Simulation summary

r2SCAN+rVV10 with PBEsol's Born charges and ε∞ run on Ruddlesden-Popper form of Ca3Ti2O7, (001) film at 0% biaxial strain, space group Cmc21, the ideal Ruddlesden-Popper cell's axes a ≤ b, single domain at 0 K and fixed strain (remark: this method missed its lab check; the cell is polar, so this may be a frozen ferroelectric's response) finished: mean static permittivity = 74.5, static permittivity normal to the film = 25.9, static permittivity along a = 98.8, static permittivity along b = 98.8, static permittivity along c = 25.9
PBEsol run on P21/c monoclinic Hf0.5Zr0.5O2 with cation-site Ta (3.12%) and anion-site N (1.56%), 0 GPa, Zr16Hf15TaO63N quasirandom supercell, single configuration finished: mean static permittivity (at fixed strain) = 19.6, lowest principal static permittivity (at fixed strain) = 16.3, middle principal static permittivity (at fixed strain) = 20.2, highest principal static permittivity (at fixed strain) = 22.4
r2SCAN+rVV10 run on t-phase HfO2 (P42/nmc) with 3.12% Sr (cation-site basis) and 1.56% compensating O vacancies (O-site basis), lattice-matched to the polar phase's (001) plane under -2% biaxial strain, own minimum-energy orientation, cation disorder from a single Hf31SrO63 SQS (remark: this method missed its lab check; the tetragonal cell is distorted, and is tetragonal only on average; linear only in small fields) finished: mean static permittivity (at fixed strain) = 30.4, static permittivity normal to the film (at fixed strain, with its fourfold axis in the film's plane) = 40.0, lowest principal static permittivity (at fixed strain) = 23.2, middle principal static permittivity (at fixed strain) = 26.6, highest principal static permittivity (at fixed strain) = 41.5
r2SCAN+rVV10 run on polar o-phase of Hf0.5Zr0.5O2 (Pca2₁), (101) film, in-plane biaxial strain 0%, a single quasi-random Hf16Zr16O64 configuration (remark: not checked against measurements) finished: mean static permittivity (at fixed strain) = 22.9, static permittivity normal to the film (at fixed strain) = 22.0, mean optical permittivity = 4.90, static permittivity along the long axis a (at fixed strain) = 20.0, static permittivity along b (at fixed strain) = 24.8, static permittivity along the polar axis c (at fixed strain) = 23.8
r2SCAN+rVV10 with PBEsol's Born charges and ε∞ run on rutile TiO2 with 2 Ti replaced by La and 1 oxygen vacancy in a supercell of 8 formula units, lowest-energy ordering identified, epitaxial (001) film strained biaxially by -2%, P1, parent rutile axes with a ≤ b, single-domain state at T = 0 K, strain held fixed (remark: this method missed its lab check; the rutile cell is partly reconstructed; undoped rutile TiO2 comes out much too soft) finished: mean static permittivity = 22.4, static permittivity normal to the film = 25.8, static permittivity along a = 20.4, static permittivity along b = 20.8, static permittivity along c = 26.0
LDA run on TiO2 in the rutile structure with 2 N in place of O and 1 vacant O site for every 16 formula units, single-domain Cm phase, lowest-energy configuration sampled, clamped at its stress-free lattice, 0 K, parent rutile axes ordered a ≤ b (remark: the same calculation in r2SCAN+rVV10 missed its lab check; the cell is polar, so this may be a frozen ferroelectric's response; undoped rutile TiO2 comes out much too soft) finished: mean static permittivity = 225, static permittivity along a = 156, static permittivity along b = 156, static permittivity along c = 361
LDA run on polar o-phase of ZrO2 (Pca2₁), (001) growth plane, -3% biaxial strain (remark: not checked against measurements) finished: mean static permittivity (at fixed strain) = 22.7, static permittivity normal to the film (at fixed strain) = 24.9, mean optical permittivity = 5.52, static permittivity along the long axis a (at fixed strain) = 19.5, static permittivity along b (at fixed strain) = 23.8, static permittivity along the polar axis c (at fixed strain) = 24.9
PBEsol run on O-deficient, Ba-doped monoclinic HfO2 (P21/c), 3.12% of cation sites holding Ba and 1.56% of O sites empty for charge neutrality, lattice-matched to the polar phase's (111) plane under -1% biaxial strain, own minimum-energy orientation, cation disorder from a single Hf31BaO63 SQS (remark: not checked against measurements) finished: mean static permittivity (at fixed strain) = 22.3, static permittivity normal to the film (at fixed strain, with its long axis at about 55° to the film's normal, its twofold axis at about 55° to the film's normal and the normal within its acute angle) = 20.4, mean optical permittivity = 4.92, lowest principal static permittivity (at fixed strain) = 16.3, middle principal static permittivity (at fixed strain) = 21.8, highest principal static permittivity (at fixed strain) = 28.8
LDA run on Ga/Ta co-doped tetragonal Hf0.5Zr0.5O2 (P42/nmc) with 3.12% Ga and 3.12% Ta on the cation sites, 0 GPa, Hf15Zr15GaTaO64 quasirandom supercell, single configuration (remark: the same calculation in r2SCAN+rVV10 missed its lab check) finished: mean static permittivity (at fixed strain) = 54.6, lowest principal static permittivity (at fixed strain) = 19.5, middle principal static permittivity (at fixed strain) = 63.7, highest principal static permittivity (at fixed strain) = 80.6
r2SCAN+rVV10 run on t-phase Hf0.5Zr0.5O2 (P42/nmc) with 6.25% Mg (cation-site basis) and 3.12% compensating O vacancies (O-site basis), lattice-matched to the polar phase's (001) plane under -2% biaxial strain, own minimum-energy orientation, cation disorder from a single Hf15Zr15Mg2O62 SQS (remark: this method missed its lab check; the tetragonal cell is distorted, and is tetragonal only on average) finished: mean static permittivity (at fixed strain) = 35.0, static permittivity normal to the film (at fixed strain, with its fourfold axis along the film's normal) = 20.0, lowest principal static permittivity (at fixed strain) = 19.9, middle principal static permittivity (at fixed strain) = 35.0, highest principal static permittivity (at fixed strain) = 50.0
PBEsol run on perovskite CaTiO3, (001) film clamped to the lattice of SrMoO3, space group Pmn21, pseudocubic axes a ≤ b, single domain at 0 K and fixed strain (remark: the same calculation in r2SCAN+rVV10 missed its lab check; the cell is polar, so this may be a frozen ferroelectric's response; r2SCAN+rVV10 overestimates undoped CaTiO3's permittivity) finished: mean static permittivity = 38.9, static permittivity normal to the film = 47.2, static permittivity along a = 34.8, static permittivity along b = 34.8, static permittivity along c = 47.2
PBEsol run on tetragonal (P42/nmc) Hf0.5Zr0.5O2 with Sr on 3.12% of the cation sites and compensating vacancies on 1.56% of the O sites, clamped to the polar phase's (001) plane at -1% biaxial strain, in its own lowest orientation, one quasi-random Zr16Hf15SrO63 cell (remark: the same calculation in r2SCAN+rVV10 missed its lab check; linear only in small fields) finished: mean static permittivity (at fixed strain) = 62.7, static permittivity normal to the film (at fixed strain, with its fourfold axis in the film's plane) = 89.7, lowest principal static permittivity (at fixed strain) = 21.8, middle principal static permittivity (at fixed strain) = 69.2, highest principal static permittivity (at fixed strain) = 97.0
LDA run on monoclinic (P21/c) HfO2 with La on 3.12% of the cation sites, Gd on 3.12% of the cation sites and compensating vacancies on 1.56% of the O sites, stress-free, one quasi-random Hf30LaGdO63 cell finished: mean static permittivity (at fixed strain) = 17.9, lowest principal static permittivity (at fixed strain) = 14.9, middle principal static permittivity (at fixed strain) = 18.7, highest principal static permittivity (at fixed strain) = 20.0
r²SCAN run on polar orthorhombic (Pca21) HfO2 with In on 12.5% of the cation sites and Nb on 12.5% of the cation sites, stress-free, one quasi-random Hf24In4Nb4O64 cell finished: mean static permittivity (at fixed strain) = 23.9, static permittivity along the long axis a (at fixed strain) = 20.7, static permittivity along b (at fixed strain) = 26.0, static permittivity along the polar axis c (at fixed strain) = 25.0
r2SCAN+rVV10 run on O-deficient, Al-doped monoclinic HfO2 (P21/c), 6.25% of cation sites holding Al and 1.56% of O sites empty for charge neutrality, lattice-matched to the polar phase's (001) plane under -3% biaxial strain, own minimum-energy orientation, cation disorder from a single Hf30Al2O63 SQS (remark: not checked against measurements) finished: mean static permittivity (at fixed strain) = 16.5, static permittivity normal to the film (at fixed strain, with its long axis along the film's normal and its twofold axis in the film's plane) = 14.5, mean optical permittivity = 4.54, lowest principal static permittivity (at fixed strain) = 13.9, middle principal static permittivity (at fixed strain) = 17.2, highest principal static permittivity (at fixed strain) = 18.5
PBEsol run on Ti-site-substituted SrTiO3 in the perovskite structure (1 Zr per 4 f.u.), (111) film at -2% biaxial strain, space group P1, pseudocubic axes a ≤ b ≤ c, single domain at 0 K and fixed strain (remark: the same calculation in r2SCAN+rVV10 missed its lab check; a very soft mode makes the permittivity uncertain normal to the film; for one orientation of the dopants; the cell is polar, so this may be a frozen ferroelectric's response; omits the quantum motion that keeps real SrTiO3 non-polar) finished: mean static permittivity = 238, static permittivity normal to the film = 287, static permittivity along a = 219, static permittivity along b = 441, static permittivity along c = 54.8
LDA run on a (001) superlattice of rutile TiO2 and SnO2, 1 and 1 cation planes in turn, stress-free, space group Cmm2, the ideal rutile cell's axes a ≤ b, single domain at 0 K and fixed strain (remark: the same calculation in r2SCAN+rVV10 missed its lab check; the cell is polar, so this may be a frozen ferroelectric's response; undoped rutile TiO2 comes out much too soft) finished: mean static permittivity = 43.4, static permittivity normal to the layers = 86.0, static permittivity along a = 22.1, static permittivity along b = 22.1, static permittivity along c = 86.0
r²SCAN run on t-phase HfO2 (P42/nmc) with 12.5% La (cation-site basis) and 3.12% compensating O vacancies (O-site basis), lattice-matched to the polar phase's (111) plane under 0% biaxial strain, own minimum-energy orientation, cation disorder from a single Hf28La4O62 SQS (remark: the same calculation in r2SCAN+rVV10 missed its lab check; the tetragonal cell is distorted, and is tetragonal only on average; nearer to cubic than to tetragonal) finished: mean static permittivity (at fixed strain) = 32.6, static permittivity normal to the film (at fixed strain, with its fourfold axis at about 55° to the film's normal) = 28.2, lowest principal static permittivity (at fixed strain) = 24.6, middle principal static permittivity (at fixed strain) = 26.3, highest principal static permittivity (at fixed strain) = 47.0
PBEsol run on O-deficient, Sc-doped monoclinic Hf0.5Zr0.5O2 (P21/c), 6.25% of cation sites holding Sc and 1.56% of O sites empty for charge neutrality, lattice-matched to the polar phase's (001) plane under -2% biaxial strain, own minimum-energy orientation, cation disorder from a single Hf15Zr15Sc2O63 SQS (remark: not checked against measurements) finished: mean static permittivity (at fixed strain) = 18.2, static permittivity normal to the film (at fixed strain, with its long axis along the film's normal and its twofold axis in the film's plane) = 15.8, mean optical permittivity = 5.12, lowest principal static permittivity (at fixed strain) = 15.5, middle principal static permittivity (at fixed strain) = 19.2, highest principal static permittivity (at fixed strain) = 20.0
r²SCAN run on t-phase HfO2 (P42/nmc) with 3.12% Ba (cation-site basis) and 1.56% compensating O vacancies (O-site basis), 0 GPa, Hf31BaO63 quasirandom supercell, single configuration (remark: the same calculation in r2SCAN+rVV10 missed its lab check; the tetragonal cell is distorted, and is tetragonal only on average) finished: mean static permittivity (at fixed strain) = 35.2, lowest principal static permittivity (at fixed strain) = 27.3, middle principal static permittivity (at fixed strain) = 32.9, highest principal static permittivity (at fixed strain) = 45.6
r2SCAN+rVV10 run on O-deficient, Al-doped monoclinic Hf0.5Zr0.5O2 (P21/c), 6.25% of cation sites holding Al and 1.56% of O sites empty for charge neutrality, lattice-matched to the polar phase's (111) plane under +2% biaxial strain, own minimum-energy orientation, cation disorder from a single Hf15Zr15Al2O63 SQS (remark: not checked against measurements) finished: mean static permittivity (at fixed strain) = 20.6, static permittivity normal to the film (at fixed strain, with its long axis at about 55° to the film's normal, its twofold axis at about 55° to the film's normal and the normal within its obtuse angle) = 19.6, mean optical permittivity = 4.77, lowest principal static permittivity (at fixed strain) = 17.0, middle principal static permittivity (at fixed strain) = 20.3, highest principal static permittivity (at fixed strain) = 24.4
PBEsol run on monoclinic (P21/c) ZrO2 with uncompensated vacancies on 3.12% of the O sites, clamped to the polar phase's (001) plane at +2% biaxial strain, in its own lowest orientation, Zr32O62 cell (remark: not checked against measurements) finished: mean static permittivity (at fixed strain) = 21.0, static permittivity normal to the film (at fixed strain, with its long axis in the film's plane and its twofold axis in the film's plane) = 24.0, mean optical permittivity = 6.12, lowest principal static permittivity (at fixed strain) = 17.5, middle principal static permittivity (at fixed strain) = 21.6, highest principal static permittivity (at fixed strain) = 24.0
PBEsol run on rutile TiO2 supercell (8 formula units) containing 2 oxygen vacancies and 4 Y substituting for Ti, lowest in energy of the configurations sampled, zero-stress P1 structure, undistorted rutile axes a ≤ b, monodomain at 0 K with strain held fixed (remark: the same calculation in r2SCAN+rVV10 missed its lab check; the rutile cell is probably only metastable; undoped rutile TiO2 comes out much too soft) finished: mean static permittivity = 17.3, static permittivity along a = 14.6, static permittivity along b = 17.3, static permittivity along c = 19.8
PBEsol run on polar orthorhombic (Pca21) HfO2 with Sn on 3.12% of the cation sites and uncompensated vacancies on 3.12% of the O sites, stress-free, one quasi-random Hf31SnO62 cell (remark: not checked against measurements) finished: mean static permittivity (at fixed strain) = 23.0, mean optical permittivity = 5.47, static permittivity along the long axis a (at fixed strain) = 20.6, static permittivity along b (at fixed strain) = 24.4, static permittivity along the polar axis c (at fixed strain) = 24.0
PBEsol run on monoclinic (P21/c) HfO2 with Lu on 3.12% of the cation sites and Nb on 3.12% of the cation sites, stress-free, one quasi-random Hf30LuNbO64 cell finished: mean static permittivity (at fixed strain) = 18.6, lowest principal static permittivity (at fixed strain) = 15.2, middle principal static permittivity (at fixed strain) = 19.3, highest principal static permittivity (at fixed strain) = 21.4
PBEsol run on perovskite-type SrTiO3 in which lanthanum replaces 1 of the strontium atoms and gallium replaces 1 of the titanium atoms in 8 formula units, single-domain crystal at 0 K modeled by one zero-stress SQS, strain held fixed, space group P1, pseudocubic lattice constants a ≤ b ≤ c (remark: the same calculation in r2SCAN+rVV10 missed its lab check; a very soft mode makes the permittivity uncertain along one axis; functionals disagree on how polar it is; the cell is polar, so this may be a frozen ferroelectric's response; omits the quantum motion that keeps real SrTiO3 non-polar) finished: mean static permittivity = 388, static permittivity along a = 415, static permittivity along b = 294, static permittivity along c = 456
PBEsol run on ZrO2 with the monoclinic P21/c structure and dual cation substitution by La (6.25%) and Ta (6.25%), lattice-matched to the polar phase's (001) plane under 0% biaxial strain, own minimum-energy orientation, cation disorder from a single Zr28La2Ta2O64 SQS (remark: not checked against measurements) finished: mean static permittivity (at fixed strain) = 22.0, static permittivity normal to the film (at fixed strain, with its long axis along the film's normal and its twofold axis in the film's plane) = 17.9, mean optical permittivity = 5.36, lowest principal static permittivity (at fixed strain) = 17.7, middle principal static permittivity (at fixed strain) = 23.7, highest principal static permittivity (at fixed strain) = 24.8
LDA run on aluminum- and phosphorus-doped TiO2 anatase (1 Al and 1 P in place of titanium in 16 formula units), most stable of the configurations tested, unstressed P1 structure, axes as in ideal anatase with a ≤ b, single-domain constant-strain values at 0 K (remark: the same calculation in r2SCAN+rVV10 missed its lab check; the cell is polar, so this may be a frozen ferroelectric's response; one mode may be slightly unstable) finished: mean static permittivity = 35.7, lower bound on the static permittivity along a = 44, static permittivity along b = 40.5, static permittivity along c = 22.0
LDA run on tetragonal (P42/nmc) ZrO2 with Ti on 12.5% of the cation sites, clamped to the polar phase's (001) plane at 0% biaxial strain, in its own lowest orientation, one quasi-random Zr28Ti4O64 cell (remark: the same calculation in r2SCAN+rVV10 missed its lab check; linear only in small fields) finished: mean static permittivity (at fixed strain) = 51.7, static permittivity normal to the film (at fixed strain, with its fourfold axis in the film's plane) = 70.1, lowest principal static permittivity (at fixed strain) = 20.3, middle principal static permittivity (at fixed strain) = 54.3, highest principal static permittivity (at fixed strain) = 80.7
LDA run on polar o-HfO2 with 3.12% of the cations replaced by Ca and 1.56% of the O sites left vacant as compensation, (001) film, in-plane biaxial strain +3%, a single quasi-random Hf31CaO63 configuration (remark: not checked against measurements) finished: mean static permittivity (at fixed strain) = 24.7, static permittivity normal to the film (at fixed strain) = 24.6, mean optical permittivity = 5.08, static permittivity along the long axis a (at fixed strain) = 21.1, static permittivity along b (at fixed strain) = 28.2, static permittivity along the polar axis c (at fixed strain) = 24.6
r2SCAN+rVV10 run on Si-doped tetragonal ZrO2 (P42/nmc) with 6.25% of the cation sites substituted, lattice-matched to the polar phase's (111) plane under +3% biaxial strain, own minimum-energy orientation, cation disorder from a single Zr30Si2O64 SQS (remark: this method missed its lab check; the tetragonal cell is distorted, and is tetragonal only on average) finished: mean static permittivity (at fixed strain) = 29.1, static permittivity normal to the film (at fixed strain, with its fourfold axis at about 55° to the film's normal) = 22.9, lowest principal static permittivity (at fixed strain) = 20.8, middle principal static permittivity (at fixed strain) = 26.3, highest principal static permittivity (at fixed strain) = 40.1
r2SCAN+rVV10 with PBEsol's Born charges and ε∞ run on rutile TiO2, (001) film at +2% biaxial strain, space group I-4, the ideal rutile cell's axes a ≤ b, single domain at 0 K and fixed strain (remark: this method missed its lab check; its symmetry isn't settled; undoped rutile TiO2 comes out much too soft) finished: mean static permittivity = 194, static permittivity normal to the film = 280, static permittivity along a = 151, static permittivity along b = 151, static permittivity along c = 280